Calculated properties

At the DFT-r2SCAN level, an Ag-for-Mg substitution (site 1 of 2) in clinopyroxene MgGeO₃ (substituted fraction x = 1/8) shows a lattice constant a of 9.678 Å, a lattice constant b of 9.102 Å, a lattice constant c of 5.168 Å, a mean distance from the doped site to its 6 nearest neighbours of 2.245 Å and a change in volume per atom of 2.694 %.
At the EAM (force field) level, TiCu₂ (P6/mmm) shows an elastic constant C44 of 24.57 GPa, a Poisson's ratio (Hill average) of 0.316, a longitudinal speed of sound in a polycrystal of 4.831 km/s, a transverse speed of sound in a polycrystal of 2.505 km/s and an elastic Debye temperature of 346.1 K.
At the DFT-PBEsol level, a neutral Ti-on-Ru antisite defect in Ti₄RuCoCu₂ (P4mm) (supercell of 32 atoms) shows a density of states within about 0.4 eV of the Fermi level of 0.921 states/eV per atom, a net spin moment of the cell of 0.000 μB and a largest spin moment on one atom of 0.000 μB.
According to vdW-DF3-opt1, a (110)-oriented Ta₅Rh₄Pt surface (P4/mmm) (8.0 Å thick film) has a work function of 4.72 eV.
At the PBEsol+D3(BJ) level, an As-for-Se substitution (next to 1 Cd and 3 Mg) in Mg₂Cd₃SSe₄ (Imm2) (substituted fraction x = 1/12) shows a net spin moment of the cell of 0.999 μB and a largest spin moment on one atom of 0.274 μB.
At the rVV10 level, a two-dimensional structure of VPt₂S₄Te₂ (C2/m) (1L) shows an energy of formation of -0.30 eV per atom.
At the DFT (LDA) level, a (111)-oriented face-centered cubic Ni surface (8.0 Å thick film) shows a net moment of 0.64 μB per atom.
According to DFT-HSE06, a film, in (110) orientation, of TaPt (thickness ≈ 9 Å, indexed as {11-22} in the underlying hexagonal cell, Pd substituted for the outermost Pt) has a density of states within about 0.2 eV of the Fermi level of 0.531 states/eV per atom.
At the EV93 level, a (110)-oriented MgSc₃Zn surface (Cmcm) (9.1 Å thick film) shows a calculated band gap of 0.00 eV.
According to r2SCAN+D4, a neutral K vacancy defect (14-fold site) in K₅AgO₂Cl₂ (Cmmm) (supercell of 30 atoms) has a calculated widest gap near the Fermi level of 2.335 eV and a calculated gap between filled and empty levels of 0.039 eV.
According to DFT-PBEsol, a Bi-for-Zn substitution in BeZnSi₂P₄ (I-4) (substituted fraction x = 1/5) has a substitution energy of 3.29 eV.
At the DFT-r2SCAN level, BaLaNO (Pca21) shows a calculated smallest direct gap of 1.483 eV.
At the DFT-r2SCAN level, a neutral Sr vacancy defect in SrPdZnGa (R3m) (supercell of 32 atoms) shows a density of states within about 0.4 eV of the Fermi level of 0.439 states/eV per atom.
According to DFT-r2SCAN, a Bi-for-Pb substitution in Y₃PbC (Pm-3m) (substituted fraction x = 1/8) has a lattice constant a of 4.910 Å, a mean distance from the doped site to its 12 nearest neighbours of 3.487 Å and a change in volume per atom of -0.022 %.
At the DFT-HSE06 level, a (11-20)-oriented Sc₃HfC₂Sb₂ surface (P3m1) (6.7 Å thick film) (remark: doubtful: the gap is so narrow that the bands may be crossed or inverted) shows a calculated smallest direct gap of 0.262 eV.
At the DFT-PBEsol level, a Lu-for-Y substitution in YPt₂Ni₃ (P6/mmm) (substituted fraction x = 1/6) (remark: doubtful) shows a spin polarisation near the Fermi level of -8.54 %, a net spin moment of the cell of 2.821 μB and a largest spin moment on one atom of 0.165 μB.
At the PET-OMat-S (machine-learned potential) level, a neutral N vacancy defect (site 1 of 4) in GaAl₇N₄P₄ (Cm) (48-atom supercell, elemental reference states) shows a defect formation energy of 3.60 eV.
At the SevenNet-0 (machine-learned potential) level, a neutral C vacancy defect (site 2 of 4) in HfTi₅C₃ (C2/m) (36-atom supercell, elemental reference states) shows a defect formation energy of 2.35 eV.
According to DFT (LDA), a (110)-oriented Ba₂SrMg surface (P4mm) (12.0 Å thick film) (remark: doubtful: it includes the strain energy of another functional's geometry) has a surface energy of 0.58 J/m².
According to r2SCAN+SOC, Hf₂Ti₂BiSb (I4mm) (remark: doubtful: it includes the strain energy of another functional's geometry) has an energy of formation of -0.37 eV per atom.
According to DFT-r2SCAN, CsRh₂As₂ (I4/mmm) has a lattice constant a of 4.018 Å, a lattice constant c of 14.90 Å, a density of 6.748 g/cm³, a mean distance to the nearest neighbour of 2.680 Å and a shortest distance between two atoms of 2.426 Å.
According to DFT-r2SCAN, the (100) surface of V2AuS4 (Imm2) (4.7 Å film) has a surface energy of 0.98 J/m².
At the DFT-r2SCAN level, a Zn-for-Cd substitution (site 1 of 3) in Cd₃Hg₅Se₈ (Pm) (substituted fraction x = 1/6) shows a calculated gap between filled and empty levels of 0.000 eV.
At the DFT-r2SCAN level, a neutral Fe vacancy defect in Ta₂RuFe₃ (P6₃/mmc) (supercell of 36 atoms) shows a density of states within about 0.4 eV of the Fermi level of 0.976 states/eV per atom, a spin polarisation near the Fermi level of 3.35 %, a net spin moment of the cell of 39.26 μB and a largest spin moment on one atom of 2.621 μB.